When Hf2GeN4 in I-42d is calculated with MS-PBEl, the enthalpy of formation is -0.97 eV/atom.
When Mo3WO12 in Cm, #8 is calculated with GGA-PBEsol, the min. optical phonon freq. at Γ (imag. as negative) is -32.69 1/cm.
When Ti3NbN2 in Imm2, #44 is calculated with r²SCAN, the enthalpy of formation is -1.32 eV/atom.
When HfTeH2 in R-3m, #166 is calculated with optB88-vdW, the enthalpy of formation is -0.55 eV/atom.
We ran GGA-PBEsol on Sn2SSe3 in Pmn2_1, #31 (remark: doubtful) and found that its harmonic mean of the directional hole effective masses is 0.460 m_e.
When PbZn3S4 in P-43m, #215 is calculated with MACE-MPA-0+D3(BJ) (machine-learned potential), the min. optical phonon freq. at Γ (imag. as negative) is 40.17 1/cm.
We ran GGA-PBEsol on Cs2K2NaLi3Te4 in Fmm2, #42 and found that its m_e* is 0.24 m_e.
When Pt8NiAg in P2/m, #10 is calculated with EAM (force field), the volume per atom is 14.7 Å³ per atom.
We ran optB88-vdW on ScNbMoGa in P4mm, #99 (remark: without LO-TO splitting) and found that its ω_max(Γ) is 260 1/cm.
We ran PET-MAD-S 1.6 (machine-learned potential) on In2Al2NP3 in P3m1, #156 (remark: without LO-TO splitting) and found that its ω_max(Γ) is 540 1/cm.
When CsAuF5 in C2/m, #12 is calculated with HISS (remark: without LO-TO splitting), the ω_max(Γ) is 635 1/cm.
When ScIn2AlN4 in P2/m, #10 is calculated with GGA-PBEsol (remark: without LO-TO splitting), the ω_max(Γ) is 635 1/cm.
When magnesium hafnate (MgHfO3) in Cmcm, #63 is calculated with HSE (remark: without LO-TO splitting), the ω_max(Γ) is 705 1/cm.
When BaSrAg2P2 in P-3m1, #164 (-1.2% biaxial strain in the (0001) plane) is calculated with GGA-PBEsol, the min. optical phonon freq. at Γ (imag. as negative) is 78.23 1/cm.
When KPtO6I in P312 is calculated with GGA-PBEsol, the m_e* is 1.23 m_e.
We ran PET-MAD-S 1.6 (machine-learned potential) on In5P2AsSb2 in R3m, #160 and found that its bulk modulus B_0 is 53 GPa.